First-principles data

Crystal, Space group, System, Theory, Result
Sb₂Se₃, #62, +2% uniaxial deformation along [010], PBE+D3(BJ), longest Se bond length in the first coordination shell 2.802 Å; mean transverse strain ε_trans -0.677 %
PbCd3S2Se2, Cm, -1% biaxial strain in the (100) plane, DFT-PBEsol, longest Se bond length in the first coordination shell 2.926 Å; strain perpendicular to the (100) plane 1.045 %
Pb₂Sn₂S₂TeSe, #25, -, DFT-PBE, longest Se bond length in the first coordination shell 3.097 Å
Nb2TiVSe8, C2/m, +1.5% biaxial strain in the (001) plane, DFT-PBEsol, longest Se bond length in the first coordination shell 2.578 Å; strain perpendicular to the (001) plane -0.757 %
Zr3Se2S4, P-1, -, r2SCAN+D3(BJ), longest Se bond length in the first coordination shell 2.691 Å
HgInGaSe₄, #39, P = 1 GPa, DFT-PBEsol, longest Se bond length in the first coordination shell 2.670 Å; volumetric strain -2.676 %
PbZn₃Se₂Te₂, #8, under biaxial strain of -1.2% in the (010) plane, DFT-PBEsol, longest Se bond length in the first coordination shell 2.458 Å; strain perpendicular to the (010) plane 1.046 %
PbGeSSe, #6, under biaxial strain of -1.2% in the (001) plane, rev-vdW-DF2, longest Se bond length in the first coordination shell 3.262 Å; strain perpendicular to the (001) plane 0.557 %
Pb₄SSeTe₂, #25, under biaxial strain of +1.6% in the (010) plane, DFT-r2SCAN, longest Se bond length in the first coordination shell 3.225 Å
Cd2ZnS2Se, Imm2, -, DFT-PBE, longest Se bond length in the first coordination shell 2.656 Å
W4Se5Te3, Cm, +1.6% biaxial strain in the (100) plane, PBE+D3(BJ), longest Se bond length in the first coordination shell 2.564 Å; strain perpendicular to the (100) plane -0.651 %
ZrTiSe₂Te₂, #10, under biaxial strain of -1.6% in the (001) plane, PBE+D3(BJ), longest Se bond length in the first coordination shell 2.657 Å; strain perpendicular to the (001) plane 0.754 %
Zn₃S₂Se, #8, -1.6% uniaxial deformation along [100], DFT-r2SCAN, longest Se bond length in the first coordination shell 2.439 Å; mean transverse strain ε_trans 0.494 %
CdSnHg2Se4, Pmmm, -1.5% biaxial strain in the (001) plane, DFT-PBEsol, longest Se bond length in the first coordination shell 2.901 Å; strain perpendicular to the (001) plane 1.557 %
HgGeSe₂, #31, under biaxial strain of -2.4% in the (001) plane, DFT-PBEsol, longest Se bond length in the first coordination shell 3.032 Å; strain perpendicular to the (001) plane 1.973 %
Cd₂MgZnS₂Se₂, #42, -0.8% uniaxial deformation along [010], DFT-PBE, longest Se bond length in the first coordination shell 2.656 Å; mean transverse strain ε_trans 0.273 %
Ge₃SeTe₂, #12, P = 2 GPa, DFT-r2SCAN, longest Se bond length in the first coordination shell 2.835 Å; volumetric strain -3.310 %
Cd₃SeTe₂, #44, under biaxial strain of +2.25% in the (001) plane, DFT-PBEsol, longest Se bond length in the first coordination shell 2.688 Å; strain perpendicular to the (001) plane -3.236 %
ordered MoS₁.₅Se₀.₅, #11, under biaxial strain of -1.2% in the (001) plane, r2SCAN+D3(BJ), longest Se bond length in the first coordination shell 2.514 Å; strain perpendicular to the (001) plane 0.492 %
NbW3S7Se, Pm, +2% uniaxial strain along [100], PBE+D3(BJ), longest Se bond length in the first coordination shell 2.553 Å; mean transverse strain ε_trans -0.303 %
Zn₅SSe₃Te, #44, under biaxial strain of +3% in the (001) plane, DFT-PBEsol, longest Se bond length in the first coordination shell 2.472 Å; strain perpendicular to the (001) plane -3.715 %
PbSnSSe, #38, +1.6% uniaxial deformation along [100], rev-vdW-DF2, longest Se bond length in the first coordination shell 3.025 Å; mean transverse strain ε_trans -0.560 %
W₂Mo₂S₇Se, #6, under biaxial strain of -0.5% in the (001) plane, PBE+D3(BJ), longest Se bond length in the first coordination shell 2.522 Å; strain perpendicular to the (001) plane 0.268 %
molybdomenite (PbSeO₃), -, +0.5% uniaxial deformation along [100], rev-vdW-DF2, longest Se bond length in the first coordination shell 1.742 Å; mean transverse strain ε_trans -0.171 %
MnSe, Cmc21, +2% uniaxial strain along [010], DFT-PBEsol, longest Se bond length in the first coordination shell 2.475 Å; mean transverse strain ε_trans -0.720 %
TaPt3Se8, P2/m, +2.4% biaxial strain in the (100) plane, PBE+D3(BJ), longest Se bond length in the first coordination shell 2.623 Å; strain perpendicular to the (100) plane -3.616 %
ordered WS₁.₅Se₀.₅, #8, -0.5% uniaxial deformation along [010], PBE+D3(BJ), longest Se bond length in the first coordination shell 2.539 Å; mean transverse strain ε_trans 0.103 %
ordered W₀.₅Mo₀.₅Se₂, #12, -1.5% uniaxial deformation along [010], PBE+D3(BJ), longest Se bond length in the first coordination shell 2.537 Å; mean transverse strain ε_trans 0.259 %
SnGeSSe, #6, under biaxial strain of -2% in the (001) plane, rev-vdW-DF2, longest Se bond length in the first coordination shell 2.816 Å; strain perpendicular to the (001) plane 1.028 %
Sn₂Sb₂Se₅, #8, -3% uniaxial deformation along [100], DFT-r2SCAN, longest Se bond length in the first coordination shell 3.259 Å; mean transverse strain ε_trans 0.634 %
ReSSe, #2, -, PBE+D3(BJ), longest Se bond length in the first coordination shell 2.620 Å
KFeSe₂, #15, under biaxial strain of +0.75% in the (001) plane, DFT-PBEsol, longest Se bond length in the first coordination shell 2.317 Å; strain perpendicular to the (001) plane -0.238 %